Relaxed structures from a DFT study of S on C's site at the C core of the Lomer edge dislocation in SiC (F-43m)

They can include metastable forms and reference structures, such as a clean host or a free molecule. Learned potentials proposed many of the starting structures, and made any amorphous part.

The defect in the dipole's cell (C279SSi280), relaxed in r2SCAN:
560
Lattice="15.3561 -15.482 -1.5404 15.3562 15.482 1.5401 0 0 12.3218" pbc="T T T"
Si 15.32 -13.819 -0.001
C 16.968 -12.723 -0.001
C 13.925 -12.645 -0.001
Si 15.749 -9.395 -0.001
Si 18.827 -9.443 -0.001
Si 12.739 -9.319 0
Si 9.731 -9.186 0
C 20.431 -8.357 0
C 14.275 -8.265 0
C 17.313 -8.306 -0.001
C 8.186 -8.191 0
C 11.272 -8.204 0
Si 6.647 -5.155 0
Si 9.729 -5.154 0
Si 12.739 -5.064 0
Si 15.735 -4.986 0
Si 18.82 -4.952 -0.001
Si 21.963 -4.89 0
Si 25.12 -4.891 0
C 8.188 -4.174 0
C 5.177 -4.054 0
C 11.199 -4.055 0
C 14.169 -3.903 0
C 17.219 -3.862 0
C 20.341 -3.801 -0.001
C 26.748 -3.797 0
C 23.545 -3.706 -0.001
Si 7.04 -1.035 0
Si 9.34 -1.035 0
Si 4.177 -0.673 0
Si 12.204 -0.673 0
Si 1.124 -0.58 0
Si 15.256 -0.578 0.001
Si 18.354 -0.513 -0.002
Si 28.734 -0.517 0
Si 21.535 -0.399 -0.012
Si 25.546 -0.403 -0.015
C 15.062 -14.904 1.539
Si 14.079 -11.559 1.544
Si 17.124 -11.631 1.54
C 18.758 -10.562 1.54
C 15.664 -10.488 1.54
C 12.675 -10.374 1.541
Si 8.187 -7.17 1.544
Si 11.278 -7.176 1.54
Si 14.291 -7.193 1.54
Si 17.326 -7.194 1.54
Si 20.434 -7.21 1.54
Si 23.542 -7.215 1.54
C 6.638 -6.173 1.54
C 9.736 -6.173 1.54
C 12.781 -6.114 1.54
C 15.789 -6.082 1.54
C 18.867 -6.079 1.54
C 21.988 -6.043 1.54
Si 8.189 -3.169 1.54
Si 5.25 -3.011 1.54
Si 11.129 -3.01 1.54
Si 14.048 -2.818 1.54
Si 17.101 -2.761 1.54
Si 20.252 -2.684 1.54
Si 26.834 -2.679 1.541
Si 23.537 -2.561 1.541
C 6.772 -2.045 1.54
C 9.605 -2.046 1.54
C 3.928 -1.755 1.54
C 12.45 -1.755 1.54
C 15.471 -1.669 1.54
C 18.565 -1.613 1.54
C 28.525 -1.612 1.54
C 21.775 -1.499 1.541
C 25.313 -1.495 1.541
Si 6.236 1.438 1.54
Si 10.146 1.436 1.54
Si 3.048 1.599 1.54
Si 13.332 1.597 1.54
Si 16.412 1.658 1.54
Si 19.402 1.75 1.54
Si 22.046 1.818 1.54
Si 27.68 1.758 1.54
Si 25.004 1.857 1.541
C 8.185 2.408 1.54
C 4.778 2.655 1.54
C 11.597 2.656 1.54
C 14.762 2.761 1.54
C 17.802 2.84 1.54
C 20.687 3.048 1.54
C 26.39 3.047 1.54
S 23.521 3.322 1.541
Si 6.622 5.942 1.54
Si 9.753 5.941 1.54
Si 12.903 6.037 1.541
Si 15.98 6.084 1.54
Si 18.99 6.16 1.54
Si 21.996 6.294 1.54
C 8.187 7.106 1.54
C 11.299 7.126 1.541
C 14.417 7.179 1.541
C 17.454 7.219 1.54
C 20.456 7.279 1.54
Si 18.994 10.417 1.54
Si 12.911 10.528 1.54
Si 15.997 10.494 1.54
C 14.514 11.623 1.54
C 17.565 11.58 1.54
Si 15.312 -13.82 3.081
C 13.913 -12.65 3.08
C 16.965 -12.724 3.08
Si 15.75 -9.395 3.081
Si 18.828 -9.443 3.08
Si 12.745 -9.316 3.083
Si 9.746 -9.173 3.108
C 20.432 -8.357 3.08
C 14.278 -8.262 3.08
C 17.314 -8.306 3.08
C 8.186 -8.186 3.084
C 11.283 -8.193 3.086
Si 6.648 -5.154 3.081
Si 9.728 -5.154 3.081
Si 12.74 -5.064 3.08
Si 15.735 -4.986 3.08
Si 18.82 -4.952 3.081
Si 21.963 -4.89 3.081
Si 25.12 -4.891 3.082
C 8.188 -4.173 3.08
C 5.177 -4.054 3.08
C 11.2 -4.055 3.08
C 14.169 -3.903 3.08
C 17.219 -3.862 3.08
C 20.341 -3.801 3.081
C 26.748 -3.797 3.082
C 23.545 -3.706 3.082
Si 7.04 -1.035 3.08
Si 9.34 -1.035 3.08
Si 4.177 -0.673 3.08
Si 12.204 -0.673 3.081
Si 1.124 -0.58 3.08
Si 15.256 -0.578 3.079
Si 18.354 -0.513 3.082
Si 28.733 -0.517 3.081
Si 21.535 -0.399 3.093
Si 25.546 -0.403 3.096
C 5.896 0.379 3.08
C 10.483 0.378 3.08
C 2.796 0.517 3.08
C 13.584 0.517 3.081
C 16.675 0.577 3.079
C 19.772 0.672 3.082
C 27.322 0.676 3.079
C 22.74 1.035 3.109
C 24.353 1.037 3.106
Si 8.187 3.576 3.081
Si 4.907 3.761 3.08
Si 11.469 3.761 3.081
Si 14.606 3.853 3.08
Si 17.648 3.923 3.084
Si 20.595 4.093 3.088
Si 26.487 4.096 3.089
C 6.595 4.781 3.08
C 9.778 4.78 3.081
C 12.971 4.922 3.081
C 16.065 4.997 3.081
C 19.053 5.109 3.083
C 21.99 5.293 3.096
C 25.093 5.292 3.095
Si 11.295 8.273 3.081
Si 14.404 8.288 3.081
Si 17.44 8.289 3.081
Si 20.452 8.306 3.08
C 9.742 9.44 3.081
C 12.863 9.405 3.081
C 15.942 9.402 3.08
C 18.95 9.369 3.08
Si 14.634 12.723 3.081
Si 17.689 12.665 3.08
C 16.264 13.815 3.08
Si 23.54 4.45 3.334
C 15.063 -14.905 4.62
Si 14.076 -11.562 4.621
Si 17.123 -11.631 4.621
C 18.758 -10.562 4.62
C 15.663 -10.489 4.62
C 12.676 -10.372 4.621
Si 8.187 -7.167 4.625
Si 11.281 -7.171 4.627
Si 14.292 -7.192 4.621
Si 17.327 -7.194 4.621
Si 20.434 -7.21 4.621
Si 23.542 -7.215 4.621
C 6.638 -6.17 4.622
C 9.737 -6.17 4.622
C 12.784 -6.11 4.622
C 15.791 -6.081 4.62
C 18.868 -6.08 4.621
C 21.988 -6.043 4.621
Si 8.189 -3.168 4.62
Si 5.25 -3.01 4.62
Si 11.129 -3.01 4.62
Si 14.048 -2.817 4.62
Si 17.101 -2.762 4.62
Si 20.249 -2.684 4.624
Si 26.835 -2.68 4.624
Si 23.538 -2.558 4.625
C 6.772 -2.045 4.62
C 9.606 -2.045 4.62
C 3.928 -1.755 4.62
C 12.45 -1.755 4.62
C 15.471 -1.668 4.62
C 18.565 -1.616 4.62
C 28.524 -1.613 4.62
C 21.77 -1.502 4.629
C 25.316 -1.498 4.63
Si 6.236 1.438 4.62
Si 10.147 1.436 4.621
Si 3.047 1.6 4.62
Si 13.333 1.598 4.621
Si 16.422 1.658 4.621
Si 19.429 1.746 4.626
Si 27.653 1.755 4.625
Si 22.24 2.064 4.637
Si 24.841 2.069 4.638
C 8.185 2.408 4.621
C 4.778 2.655 4.62
C 11.598 2.656 4.621
C 14.766 2.76 4.621
C 17.816 2.834 4.621
C 20.7 3.043 4.624
C 26.383 3.046 4.624
Si 6.622 5.942 4.621
Si 9.753 5.941 4.621
Si 12.902 6.037 4.621
Si 15.98 6.085 4.622
Si 18.983 6.163 4.624
Si 21.981 6.309 4.648
C 8.187 7.106 4.621
C 11.299 7.126 4.621
C 14.416 7.179 4.622
C 17.451 7.222 4.621
C 20.446 7.29 4.626
Si 18.993 10.417 4.62
Si 12.91 10.528 4.621
Si 15.998 10.494 4.621
C 14.514 11.622 4.621
C 17.564 11.581 4.62
C 23.541 3.301 4.671
Si 15.313 -13.819 6.161
C 13.913 -12.651 6.16
C 16.966 -12.724 6.16
Si 15.749 -9.395 6.16
Si 18.827 -9.444 6.16
Si 12.74 -9.315 6.161
Si 9.734 -9.194 6.161
C 20.432 -8.358 6.161
C 14.277 -8.262 6.16
C 17.313 -8.306 6.16
C 8.186 -8.189 6.161
C 11.274 -8.2 6.161
Si 6.647 -5.152 6.161
Si 9.73 -5.151 6.161
Si 12.741 -5.061 6.161
Si 15.736 -4.985 6.161
Si 18.82 -4.952 6.161
Si 21.964 -4.89 6.162
Si 25.12 -4.891 6.162
C 8.188 -4.172 6.161
C 5.176 -4.052 6.161
C 11.2 -4.053 6.161
C 14.17 -3.901 6.161
C 17.219 -3.862 6.161
C 20.341 -3.802 6.163
C 26.748 -3.798 6.163
C 23.545 -3.706 6.163
Si 7.04 -1.035 6.161
Si 9.34 -1.035 6.161
Si 4.177 -0.673 6.161
Si 12.204 -0.673 6.161
Si 1.124 -0.58 6.161
Si 15.255 -0.579 6.161
Si 18.355 -0.515 6.159
Si 28.732 -0.517 6.161
Si 21.542 -0.376 6.166
Si 25.54 -0.378 6.166
C 5.896 0.379 6.161
C 10.483 0.378 6.161
C 2.796 0.516 6.161
C 13.584 0.516 6.161
C 16.673 0.576 6.161
C 19.77 0.667 6.163
C 27.323 0.671 6.162
C 22.727 1.054 6.162
C 24.36 1.054 6.163
Si 8.187 3.575 6.161
Si 4.907 3.761 6.161
Si 11.469 3.761 6.161
Si 14.608 3.852 6.162
Si 17.653 3.92 6.161
Si 20.602 4.1 6.167
Si 26.482 4.103 6.168
Si 23.541 4.294 6.195
C 6.595 4.78 6.161
C 9.778 4.78 6.161
C 12.972 4.921 6.161
C 16.067 4.995 6.162
C 19.053 5.11 6.162
C 22.01 5.273 6.166
C 25.074 5.273 6.166
Si 11.295 8.273 6.162
Si 14.404 8.289 6.162
Si 17.44 8.29 6.161
Si 20.449 8.311 6.167
C 9.742 9.44 6.162
C 12.863 9.405 6.162
C 15.94 9.403 6.161
C 18.947 9.373 6.162
Si 14.634 12.723 6.161
Si 17.688 12.665 6.16
C 16.263 13.815 6.16
C 15.063 -14.905 7.701
Si 14.076 -11.561 7.7
Si 17.123 -11.631 7.7
C 18.758 -10.562 7.701
C 15.663 -10.489 7.7
C 12.676 -10.372 7.7
Si 8.187 -7.167 7.697
Si 11.282 -7.171 7.695
Si 14.292 -7.192 7.7
Si 17.327 -7.195 7.7
Si 20.434 -7.21 7.701
Si 23.542 -7.215 7.701
C 6.638 -6.17 7.7
C 9.737 -6.17 7.7
C 12.784 -6.11 7.7
C 15.79 -6.082 7.701
C 18.867 -6.08 7.701
C 21.988 -6.044 7.701
Si 8.189 -3.168 7.702
Si 5.25 -3.01 7.702
Si 11.129 -3.01 7.702
Si 14.048 -2.818 7.701
Si 17.1 -2.761 7.701
Si 20.253 -2.679 7.701
Si 26.832 -2.675 7.702
Si 23.538 -2.551 7.702
C 6.772 -2.045 7.702
C 9.605 -2.045 7.702
C 3.928 -1.755 7.701
C 12.45 -1.755 7.701
C 15.471 -1.668 7.701
C 18.563 -1.615 7.701
C 28.526 -1.613 7.701
C 21.772 -1.493 7.702
C 25.315 -1.49 7.702
Si 6.236 1.438 7.701
Si 10.146 1.436 7.701
Si 3.046 1.599 7.701
Si 13.334 1.597 7.701
Si 16.42 1.658 7.701
Si 19.437 1.749 7.701
Si 27.649 1.755 7.701
Si 22.244 2.067 7.701
Si 24.837 2.072 7.701
C 8.185 2.408 7.701
C 4.778 2.655 7.701
C 11.598 2.656 7.701
C 14.766 2.759 7.701
C 17.817 2.832 7.701
C 20.701 3.045 7.701
C 26.384 3.047 7.701
C 23.541 3.305 7.701
Si 6.622 5.942 7.701
Si 9.753 5.941 7.701
Si 12.903 6.037 7.702
Si 15.98 6.084 7.701
Si 18.989 6.165 7.701
Si 21.994 6.287 7.701
C 8.187 7.105 7.701
C 11.299 7.126 7.702
C 14.417 7.179 7.701
C 17.453 7.221 7.701
C 20.455 7.284 7.701
Si 18.992 10.42 7.701
Si 12.91 10.528 7.702
Si 15.997 10.495 7.701
C 14.514 11.623 7.701
C 17.563 11.582 7.701
Si 15.312 -13.82 9.24
C 16.966 -12.724 9.241
C 13.913 -12.65 9.24
Si 15.75 -9.395 9.24
Si 18.828 -9.443 9.24
Si 12.745 -9.316 9.238
Si 9.746 -9.173 9.214
C 20.432 -8.358 9.241
C 14.278 -8.262 9.241
C 17.314 -8.306 9.24
C 8.186 -8.186 9.238
C 11.283 -8.193 9.236
Si 6.648 -5.154 9.241
Si 9.728 -5.154 9.241
Si 12.74 -5.064 9.241
Si 15.735 -4.986 9.241
Si 18.82 -4.952 9.24
Si 21.964 -4.89 9.24
Si 25.12 -4.891 9.241
C 8.188 -4.173 9.242
C 5.177 -4.054 9.242
C 11.199 -4.055 9.242
C 14.169 -3.903 9.242
C 17.219 -3.862 9.241
C 20.34 -3.802 9.239
C 26.748 -3.798 9.24
C 23.545 -3.706 9.24
Si 7.04 -1.035 9.242
Si 9.34 -1.035 9.242
Si 4.177 -0.673 9.241
Si 12.204 -0.673 9.242
Si 1.124 -0.58 9.241
Si 15.255 -0.579 9.241
Si 18.355 -0.515 9.243
Si 28.732 -0.517 9.242
Si 21.542 -0.376 9.237
Si 25.54 -0.377 9.237
C 5.896 0.379 9.241
C 10.483 0.378 9.242
C 2.796 0.517 9.241
C 13.584 0.517 9.242
C 16.674 0.576 9.242
C 19.77 0.667 9.239
C 27.323 0.671 9.24
C 22.727 1.054 9.241
C 24.361 1.055 9.241
Si 8.187 3.575 9.241
Si 4.907 3.761 9.241
Si 11.469 3.761 9.242
Si 14.608 3.852 9.241
Si 17.653 3.92 9.242
Si 20.602 4.1 9.235
Si 26.482 4.103 9.235
Si 23.541 4.294 9.208
C 6.595 4.78 9.241
C 9.778 4.78 9.242
C 12.972 4.921 9.242
C 16.067 4.995 9.241
C 19.053 5.11 9.241
C 22.01 5.273 9.237
C 25.074 5.273 9.237
Si 11.295 8.273 9.242
Si 14.404 8.288 9.241
Si 17.44 8.29 9.241
Si 20.449 8.311 9.236
C 9.743 9.439 9.242
C 12.863 9.404 9.242
C 15.94 9.402 9.241
C 18.947 9.373 9.24
Si 14.634 12.723 9.242
Si 17.688 12.665 9.242
C 16.264 13.815 9.241
C 23.541 3.301 10.732
C 15.063 -14.904 10.782
Si 14.08 -11.559 10.777
Si 17.124 -11.63 10.781
C 18.758 -10.562 10.781
C 15.664 -10.488 10.78
C 12.675 -10.374 10.78
Si 8.187 -7.17 10.779
Si 11.278 -7.176 10.782
Si 14.291 -7.193 10.781
Si 17.326 -7.194 10.781
Si 20.434 -7.21 10.781
Si 23.542 -7.215 10.781
C 6.639 -6.173 10.782
C 9.736 -6.173 10.782
C 12.781 -6.114 10.782
C 15.789 -6.082 10.782
C 18.867 -6.08 10.781
C 21.988 -6.043 10.781
Si 8.189 -3.169 10.782
Si 5.25 -3.011 10.782
Si 11.129 -3.01 10.782
Si 14.048 -2.818 10.782
Si 17.101 -2.762 10.782
Si 20.249 -2.684 10.778
Si 26.836 -2.68 10.778
Si 23.538 -2.558 10.778
C 6.772 -2.045 10.782
C 9.605 -2.046 10.782
C 3.928 -1.755 10.782
C 12.45 -1.756 10.782
C 15.471 -1.668 10.782
C 18.565 -1.616 10.782
C 28.525 -1.613 10.782
C 21.77 -1.501 10.774
C 25.317 -1.498 10.773
Si 6.236 1.438 10.781
Si 10.147 1.436 10.782
Si 3.047 1.6 10.781
Si 13.333 1.598 10.782
Si 16.422 1.658 10.781
Si 19.429 1.746 10.777
Si 27.654 1.755 10.776
Si 22.24 2.064 10.766
Si 24.841 2.069 10.765
C 8.185 2.408 10.782
C 4.778 2.655 10.781
C 11.599 2.656 10.782
C 14.766 2.76 10.782
C 17.816 2.834 10.781
C 20.7 3.043 10.779
C 26.383 3.046 10.778
Si 6.622 5.942 10.781
Si 9.753 5.941 10.782
Si 12.902 6.037 10.782
Si 15.98 6.085 10.781
Si 18.983 6.163 10.779
Si 21.982 6.309 10.754
C 8.188 7.105 10.782
C 11.299 7.126 10.782
C 14.416 7.179 10.781
C 17.451 7.222 10.781
C 20.446 7.29 10.776
Si 18.993 10.417 10.782
Si 12.91 10.528 10.781
Si 15.998 10.494 10.782
C 14.515 11.623 10.782
C 17.564 11.581 10.782
Si 23.541 4.449 12.069
C 5.896 0.379 12.322
C 10.483 0.378 12.322
C 2.796 0.517 12.322
C 13.584 0.517 12.322
C 16.675 0.577 12.323
C 19.772 0.672 12.32
C 27.322 0.675 12.323
C 22.74 1.035 12.294
C 24.353 1.038 12.298
Si 8.187 3.576 12.322
Si 4.907 3.761 12.321
Si 11.469 3.761 12.322
Si 14.606 3.853 12.322
Si 17.648 3.923 12.318
Si 20.595 4.093 12.314
Si 26.487 4.096 12.313
C 6.595 4.781 12.322
C 9.778 4.78 12.322
C 12.971 4.922 12.322
C 16.065 4.997 12.321
C 19.053 5.109 12.32
C 21.99 5.293 12.307
C 25.093 5.292 12.308
Si 11.295 8.273 12.322
Si 14.404 8.288 12.322
Si 17.44 8.289 12.322
Si 20.452 8.306 12.322
C 9.742 9.44 12.322
C 12.863 9.405 12.322
C 15.942 9.402 12.322
C 18.95 9.369 12.322
Si 14.634 12.723 12.322
Si 17.689 12.665 12.322
C 16.264 13.815 12.322
